Task: estimate the LAK ΔSCF on r2SCAN geometries result for a hydroxyl's O at an O vacancy holding two H (charge +2) in amorphous 1:2:1 indium-gallium-zinc oxide (remark: a learned potential made the glass; some sites include a lasting rearrangement of the glass).
Answer: dispersion (1 s.d.) of oxygen 1s core-level shifts among 8 sites 0.43 eV

Q: What does LAK on r2SCAN geometries give for an O atom (bonded to 4 In; 3.90 Å from the defect) at an O vacancy holding one H (charge -1; as H on metal; the missing O was bonded to 3 In; nearest metals In at 1.7 Å, In at 1.9 Å, In at 2.2 Å, In at 3.3 Å and In at 3.7 Å) in glassy In2O3 (remark: such values missed their lab check; a learned potential made the glass; the structure isn't a minimum in HSE06; it may ionize in a larger cell; metals trap two of the electrons, and in HSE06 such forms are almost never as stable as charge +1)?
A: The electric quadrupole coupling constant C_Q of the O-17 nucleus is 2.46 MHz.

Q: What does LC-ωPBE-D3(BJ)/SMD//B3LYP-D4 with no outer waters give for the formation of [Cu(C6H8N3O2)(H2O)] and 3 H2O from [Cu(H2O)4]⁺ and C6H8N3O2⁻ in aqueous solution (ligand, in any protonation state: L-histidinate) (remark: the same calculation in ωB97M-V/SMD missed its lab check; the method's mean absolute error on like measurements is 10.4 log units)?
A: The log₁₀ K_bind (25 °C) is 17.7.

Q: What does r2SCAN with a full core hole give for an O atom (of a hydroxyl; neighbours Zn at 1.97 Å (which has 5 O), Zn at 2.07 Å (5 O), Zn at 2.09 Å (5 O); H at 0.970 Å; 0.97 Å from the defect) at interstitial H (charge +1; as a hydroxyl; nearest metals Zn at 2.4 Å, Zn at 2.4 Å, Zn at 2.5 Å, Zn at 2.7 Å and In at 2.7 Å) in amorphous 1:1:4 indium-gallium-zinc oxide (broadening width 1 eV, energies corrected to reproduce the experimental peak in ZnO) (remark: not checked against measurements; a learned potential made the glass)?
A: The O K-edge absorption cross section at the 1st of 2 peaks is 1.28 Mb and the O K-edge absorption cross section at the 2nd of 2 peaks is 0.71 Mb.

Task: estimate the r2SCAN ΔSCF on r2SCAN+rVV10 geometries result for a surface Al atom (bonded to 5 O, and to O of the adsorbate; 1.7 Å below the adsorbate-free surface's top heavy atom) beside intact adsorbed MeOH on hydroxylated (1-102)-oriented α-Al2O3 slab with 4.1 singly coordinated and 4.1 bridging OH groups per nm² (adsorbate coverage of 0.82 per nm²) (remark: its calibration, in a metal, may not carry over).
Answer: binding energy Eb of the aluminum 2p3/2 level with respect to the vacuum level of the surface without adsorbates (calibrated to one measured line) 79.21 eV

Q: What does r2SCAN+rVV10 give for AlEt3 adsorbed on amorphous HfO2 with 6.7 F per nm² (molecular adsorption, coverage 0.84 nm⁻²) (remark: not checked against measurements; one small patch, and a learned potential made the glass; counts from the monomer, though the vapour can be largely dimers; the surface is metastable, as it has a lower form)?
A: The adsorption energy E_ads (negative = exothermic) is -1.97 eV.

Q: What does r2SCAN ΔSCF give for an O atom (neighbours Ga at 1.95 Å (which has 5 O), In at 2.14 Å (5 O), In at 2.16 Å (6 O), In at 2.20 Å (6 O)) in amorphous 4:1:1 indium-gallium-zinc oxide (no defects, quench #5) (remark: not checked against measurements; a learned potential made the glass)?
A: The ΔEB(O 1s) with respect to the pristine-film O average is 0.07 eV.

Task: estimate the collision-limit rate theory on r2SCAN-D4//ωB97X-D3(BJ) result for the gas-phase reaction CuI + (CH3)3CNH2 → Cu((CH3)3CNH) + HI (remark: the same calculation in ωB97M-V missed its lab check on rates; no saddle was found, and the real rate may be far lower; the pair may be trapped as a complex).
Answer: log10 k∞ at 100 °C (upper limit, k∞ in cm³ molecule⁻¹ s⁻¹) -32.2, log10 k∞ at 200 °C (upper limit, k∞ in cm³ molecule⁻¹ s⁻¹) -27.4, log10 k∞ at 300 °C (upper limit, k∞ in cm³ molecule⁻¹ s⁻¹) -24.3 and log10 k∞ at 400 °C (upper limit, k∞ in cm³ molecule⁻¹ s⁻¹) -22.1

Task: estimate the HSE06-D3(BJ)//r2SCAN+rVV10 result for the ligand transfer F* + SiHCl(CH3)2 → H* + SiFCl(CH3)2, which hands H to a top Li atom (originally bonded to 5 F) on LiF(100) (1.18 nm² cell) (remark: r2SCAN+rVV10 missed its lab check on barriers; a lower path may exist; a surface atom is also pulled from its site; the saddle may be that of another motion).
Answer: E(TS) − E(adsorbed state) 2.80 eV, ETS − E_separated reactants 2.24 eV and backward barrier from the adsorbed product state 0.14 eV

Task: estimate the collision-limit rate theory on PBE0-D3(BJ)//ωB97X-D3(BJ) result for the gas-phase formation of HfH4 and SiH3I from HfH3I and SiH4 via ligand exchange (remark: not checked against measurements; no saddle was found, and the real rate may be far lower).
Answer: log10 k∞ at 100 °C (upper limit, k∞ in cm³ molecule⁻¹ s⁻¹) -27.3, log10 k∞ at 200 °C (upper limit, k∞ in cm³ molecule⁻¹ s⁻¹) -23.5, log10 k∞ at 300 °C (upper limit, k∞ in cm³ molecule⁻¹ s⁻¹) -21.1 and log10 k∞ at 400 °C (upper limit, k∞ in cm³ molecule⁻¹ s⁻¹) -19.3

Q: What does TASK on r2SCAN geometries give for GaN (P63mc) with Zr on 6.25% of the Ga sites (2.7×10²¹ cm⁻³) (periodic array of neutral dopants, at the undoped r2SCAN lattice, no spin-orbit coupling) (remark: not checked against measurements; dopant states pin the Fermi level, so the carrier count is an estimate)?
A: The Fermi level relative to the conduction band minimum is 1.456 eV.

Task: estimate the r2SCAN+rVV10 result for the reaction Si-O + NH3 → Si-NH2 + H-O of one molecule with one Si-O bond in amorphous HfSiO4 (at one 1.59 Å bond picked for a low product, with the attacked Si bonded to 4 O, and the leaving O to 1 Si and 1 Hf at an angle of 103° to the bond) (remark: a learned potential made the glass).
Answer: ZPE correction to the energy of the unreacted molecule next to the bond (relative to the free gas and bare glass) 0.16 eV

Task: estimate the PBEsol result for the band of the bend of CH bonded to two C and Co (mixed with the C-C stretch of CH bonded to two C and Co; the 3rd highest in wavenumber of 6 such; 2 modes per cell) at the reacting site after the step CoCp(CO)2 → Co(C5H5)(CO)* + CO* on bare Ru(0001) (1.0 nm² cell) (remark: not checked against measurements; the product may have lower forms).
Answer: out-of-plane IR intensity per cell 0.6 km/mol

Q: What does HSE06 give for interstitial O near the interface of amorphous HfO2 on amorphous InGaZnO4 (1.1 Å into the amorphous InGaZnO4 from interface 1, bonded to 1 Hf + 1 O + 1 Zn at charge +2, bonded to 2 In + 1 Zn at charge -2) (remark: one site in one model)?
A: The net spin polarization N↑ − N↓ in charge state +1 is 1 Bohr magnetons, the minimum bond length at the O atom (O–O bond), charge state +1 is 1.298 Å, the intrinsic atomic orbital (IAO) partial charge of O in charge state +1 is -0.19 e and the largest Hirshfeld atomic magnetic moment, on O, in charge state +1 is 0.55 Bohr magnetons.

Task: estimate the r2SCAN with semicore states result for a Zn atom (bonded to 4 O at 1.91 to 2.12 Å) in amorphous 5:1:6 indium-gallium-zinc oxide (no defects, quench #7) (remark: such values missed their lab check; a learned potential made the glass).
Answer: ⁶⁷Zn quadrupole coupling constant (C_Q) 44.6 MHz

Task: estimate the binary-encounter-Bethe (BEB) theory on G0W0 levels//ωB97X-D3(BJ) result for gaseous AlMe2(dmp) (name: (3-dimethylaminopropyl)dimethylaluminium) (remark: this method missed its lab check).
Answer: peak electron-impact total ionization cross section (TICS) 27.1 Å²

Task: estimate the PBEsol + Boltzmann transport with a constant relaxation time result for La3Cd2As6 (lanthanum cadmium arsenide) (space group C2/m, #12) (r2SCAN-relaxed structure, b < c < a) (remark: the same calculation in r2SCAN missed its lab check on Hall coefficients for a constant mean free path; the mean Hall coefficient's sign depends on the scattering that is assumed; so anisotropic that a polycrystal's value can lie far from the mean; numerically unsure, as it hardly conducts in one direction).
Answer: directional mean of the ordinary Hall coefficient for ωcτ ≪ 1 at 295 K (RH < 0 for electrons) -1.55 ×10⁻¹⁰ m³/C

Q: What does ωB97X-D3(BJ) give for the In(CH3)2I + HI → In(CH3)I2 + CH4 TS (protolysis, gas phase) (singlet PES)?
A: The breaking In–C bond length is 2.26 Å, the Mayer bond order of the breaking In–C bond is 0.76, the breaking H–I bond length is 1.79 Å, the Mayer bond order of the breaking H–I bond is 0.63, the distance between the In and I atoms of the bond being made is 2.96 Å and the Mayer bond order between the bond-forming In and I atoms is 0.43.

Task: estimate the r2SCAN+rVV10 result for polar orthorhombic (Pca21) Hf0.5Zr0.5O2 with Sr on 6.25% of the cation sites and compensating vacancies on 3.12% of the O sites ((001) film at -2% biaxial strain, one quasi-random Hf15Zr15Sr2O62 cell, uniform polarization reversal with the polar and spacer layers swapping roles) (remark: not checked against measurements).
Answer: transition-state energy for polarization switching, relative to the initial polar state 72.0 meV per formula unit, total energy change on polarization reversal with the dopant configuration frozen 69.0 meV per formula unit and Ps along c (ΔP/2) 51.7 μC/cm2

Task: estimate the RPBE//rev-vdW-DF2 result for the reaction Al(N(CH3)2)(MeCp)* → Al(N(CH3)2)* + (MeCp)* on Al-terminated D023-ZrAl3(110).
Answer: Ea from the adsorbed reactant 0.57 eV

Task: estimate the r2SCAN result for aluminum arsenide (AlAs) (space group F-43m, #216) (constant hydrostatic P = −2 GPa, tension ∥ [100], other σij relaxed, σ and ε referenced to the state under P alone).
Answer: enthalpy change ΔH at a tensile strain of 15% 142.1 meV atom⁻¹, enthalpy change ΔH at a tensile strain of 17.5% 193.2 meV atom⁻¹, enthalpy change ΔH at a tensile strain of 20% 251.4 meV atom⁻¹, enthalpy change ΔH at a tensile strain of 22.5% 315.9 meV atom⁻¹, enthalpy change ΔH at a tensile strain of 25% 386.0 meV atom⁻¹ and enthalpy change ΔH at a tensile strain of 27.5% 460.7 meV atom⁻¹

Task: estimate the transition-state theory on HSE06-D3(BJ)//r2SCAN+rVV10 result for the reaction Si2Cl6(g) → Si2Cl5* + Cl* (dissociative adsorption) at the two atoms of one dimer (bare Ge and bare Ge) on otherwise H-covered Ge(001)-2×1 (2.56 nm² cell) (remark: r2SCAN+rVV10 missed its lab check on barriers; a barrierless path may exist).
Answer: log10 of the number of barrier crossings per second per free site from the gas at 1 Torr, 300 °C 2.3, log10 of the number of barrier crossings per second per free site from the gas at 1 Torr, 400 °C 2.0, log10 of the number of barrier crossings per second per free site from the gas at 1 Torr, 500 °C 1.8, log10 of the rate constant in s⁻¹ from the adsorbed state at 300 °C 8.1, log10 of the rate constant in s⁻¹ from the adsorbed state at 400 °C 8.7 and log10 of the rate constant in s⁻¹ from the adsorbed state at 500 °C 9.1

Q: What does HISS give for a Li–Zr defect pair (Li_i–Zr_Si) in alpha-quartz silica (space group P3221, #154) (total magnetic moment 0 μB for q = +1 and 1 μB for q = 0) (remark: from an extrapolated curve; such barriers missed their lab check, and real ones can be far lower)?
A: The classical e⁻ capture barrier (CCD curve crossing, q_initial = +1) is 0.14 eV.

Q: What does r2SCAN give for Be on Al's site next to Be on Al's site in wurtzite AlN (space group P63mc) (charge -1, Cs symmetry, local vibrational mode: the only one, in a phonon gap)?
A: The E_kin(atom)/E_kin(mode) for the defect Be farther from its nearest N is 0.19, the fractional contribution to the mode's kinetic energy from the larger contributor of 2 nitrogen atoms 1.82 Å from the defect's beryllium is 0.07, the fraction of the mode's kinetic energy on a nearby Al atom (larger contribution of 2 such atoms) is 0.07, the modal KE fraction (nearby Al, lower value of 2) is 0.06 and the kinetic energy distribution (KED) fraction for the more weakly contributing of 2 N atoms located 1.82 Å from the defect Be is 0.03.